Computed values

1. the reaction CH3OH* → CH2OH* + H* on Rh(111) precovered with 2.5 Me-amd per nm², 1.57 nm² cell, Me-amd: N,N'-dimethylacetamidinate: harmonic transition-state theory on optB88-vdW//rev-vdW-DF2 (remark: the same calculation in rev-vdW-DF2 missed its lab check on clean surfaces' barriers; any barrier to entering the layer is left out) log10 of the reactive sticking coefficient at 300 °C, neglecting site blocking by the layer -3.5
2. interstitial O in amorphous In-Zn oxide (In:Zn = 1:5), mean over sites: HSE06 (relaxed in HSE06) + transition-state theory with r2SCAN prefactors (remark: a learned potential made the glass; not checked against measurements; it may sooner change its charge at most sites; a lower hop is often missed) lg of the lowest-barrier O-O bond exchange rate to another O pair in s⁻¹, charge 0, at 100 °C -5.3, lg of the lowest-barrier O-O bond exchange rate to another O pair in s⁻¹, charge 0, at 250 °C 0.0, lg of the lowest-barrier O-O bond exchange rate to another O pair in s⁻¹, charge 0, at 400 °C 2.9
3. β-Ga2O3:Bi (C2/m) with [Bi] = 1.6×10²¹ cm⁻³ (4.17% of the Ga sites), ordered array of neutral impurities, 6 nearest-neighbor O, pure host's r2SCAN lattice, local symmetry C_s, spin-orbit coupling neglected: LAK on r2SCAN geometries (remark: not checked against measurements; the conduction band edge is ill-defined) energy of the lowest split conduction-band-edge level in the doped crystal relative to the undoped edge -2.110 eV, spectral weight of the lowest level of the split conduction band edge 24 %, ΔE_C on doping, 2nd-lowest sublevel of the split edge 0.395 eV, CB-edge spectral weight in the 2nd-lowest split level 74 %
4. amorphous Ga2O3 (a-Ga2O3), O atom (neighbours Ga at 1.86 Å (which has 4 O), Ga at 1.91 Å (4 O), Ga at 2.06 Å (4 O); 5.71 Å from the defect) at an O vacancy holding one H (charge 0; as H on metal; the missing O was bonded to 3 Ga; nearest metals Ga at 1.5 Å, Ga at 2.0 Å, Ga at 3.0 Å, Ga at 3.2 Å and Ga at 3.3 Å): HSE06 on r2SCAN geometries (remark: a learned potential made the glass; this form is never the stable one in HSE06) s-projected atomic spin population (PAW sphere) 0.021 electrons, spin-up minus spin-down p occupancy of the atom's PAW sphere 0.062 electrons
5. gas-phase dissociative ionization e⁻ + MnCp(CO)(PF3) → MnCp(CO)⁺ + PF3 + 2 e⁻: r2SCAN-D4//ωB97X-D3(BJ) (remark: not checked against measurements; a ground state's spin is unsure) thermochemical threshold at 0 K 7.83 eV
6. product complex for the gas-phase abstraction reaction Ti(CH3)Cl3 + CH3 → Ti(CH3)Cl2 + CH3Cl, spin multiplicity 2: ωB97X-D3(BJ) scissile Ti–Cl bond distance 2.48 Å, Ti-Cl Mayer bond order (bond broken by the reaction) 0.42, C–Cl distance (bond formed in the reaction) 1.79 Å, C–Cl Mayer BO (bond made in the reaction) 0.90
7. Ge(111) surface with each topmost Ge atom bonded to one H atom, etch step (*Ge)GeF3 + H2O(g) → *GeH + GeF3(OH)(g) (H2O breaking the last Ge-Ge back bond), cell area 1.25 nm²: HSE06-D3(BJ)//r2SCAN+rVV10 with a ωB97M-V cluster correction (remark: r2SCAN+rVV10 missed its lab check on barriers) reaction barrier measured from the adsorbed initial state 2.51 eV, TS energy relative to isolated reactants 2.18 eV, activation energy of the reverse reaction starting from the adsorbed products 1.77 eV, overall activation barrier including desorption (largest uphill energy difference from any state to a later one) 2.51 eV
8. reaction N2* → 2 N* on Al/Co-terminated CoAl(110) precovered with 5.5 Al(CH3) per nm², supercell area of 0.91 nm²: r2SCAN+rVV10//rev-vdW-DF2 (remark: not checked against measurements; the slab's lower magnetic state isn't used) energy change of the surface reaction, each species adsorbed on its own -0.13 eV
9. gaseous TiCl4(thf), name: tetrachloro(tetrahydrofuran)titanium: ωB97M-V//ωB97X-D3(BJ) Ti 3d character of the excess-electron orbital in the relaxed anion 76 %, Cl 3p character of the excess-electron orbital in the relaxed anion 16 %, proportion of the added electron's orbital lying outside the occupied shells of the free atoms at the optimized anion geometry 7 %, √⟨r²⟩ of the excess-electron orbital at the anion's equilibrium structure 1.3 Å
10. ZrSSe (S-Zr-Se from the bottom) on SnSe2 bilayer in AbC CbA stacking, stacking listed bottom to top, anions in uppercase, layers strained to a common in-plane lattice constant: optB86b-vdW (remark: not checked against measurements) out-of-plane potential difference (top minus bottom, in vacuum) -128.2 mV
11. restructured C54 TiSi2(001) with 5.1 N nm⁻² adsorbed on the initially bare surface, 1.57 nm² supercell: r2SCAN+rVV10 (remark: a rebuilt layer, which a real surface needn't reach) mean Bader charge before modification of surface Ti bonded to 1 N of the added atoms 1.25 e, average Bader charge on surface Ti atoms with 1 added N, after surface modification 1.33 e, mean bond distance ⟨r⟩ before surface treatment for the surviving backbonds to Si and Ti of a surface Ti atom to which the treatment attaches 1 N 2.675 Å, average length of intact back bonds to Si and Ti after modification, for surface Ti bonded to 1 added N 2.682 Å
12. zirconium carbide (ZrC) [Fm-3m, #225], V_Zr–F complex: r²SCAN (remark: not checked against measurements; the lone vacancy reconstructs, with host C displaced off the lattice sites) log10 of the vacancy concentration per host atom required to trap 50% of the F at 100 °C -60.9, log10 of the vacancy concentration per host atom required to trap 50% of the F at 400 °C -33.4, log10 of the vacancy concentration per host atom required to trap 50% of the F at 800 °C -20.7
13. H-capped Si0.5Ge0.5(100)-(2×1) surface (one H per dimer atom) to which 3.3 O per nm² have been added, recoil ejection of O from the surface, O knocked outward at 0° to the surface normal, starting 1.36 Å below the highest atom, 2 O-Si bonds to the substrate, 1.22 nm² supercell at 0 K: r²SCAN (remark: Bader's method divides the host's own bonds unreliably) mean partial charge from Bader analysis on the silicon attached to it before momentum transfer 2.48 e
14. bare α-Al2O3(0001), surface Al atom (bonded to 3 O, and to Cl of the adsorbate; 0.4 Å above the adsorbate-free surface's top heavy atom; one of 3 alike) beside intact adsorbed GaCl3, coverage 0.73 per nm²: HSE06 ΔSCF on r2SCAN+rVV10 geometries (remark: its lab check passed, but had no case like this) Al 2p3/2 core-level shift with respect to the substrate line 0.48 eV
15. clean platinum (111) surface, ordered monolayer of the thiol C6H5F9S (R-SH → RS* + ½ H2, R = 1H,1H,2H,2H-perfluorohexyl), grafting density 3 molecules/nm², 1 per simulation cell: BEEF-vdW on rev-vdW-DF2 geometries (remark: not checked against measurements) grafting energy per molecule from the vapour onto the ungrafted surface (favourable when negative) -1.54 eV, Φ_bare 5.92 eV
16. (101)-oriented alpha-cristobalite SiO2 with 4.9 Q3 Si-OH surface sites per nm², band of the Si-O stretch of OH bonded to Si (the lower in wavenumber of 2 such; 2 modes per cell) at the reacting site after the step O-Ru(C5H5)* + HCOOH → O-Ru(O2CH)* + CpH (earlier: RuCp2 binds at O-H and loses Cp as CpH), 1.6 nm² surface cell: GGA-PBEsol (remark: such values missed their lab check in r2SCAN+rVV10; the product may have lower forms) intensity-weighted mean harmonic frequency 899 cm-1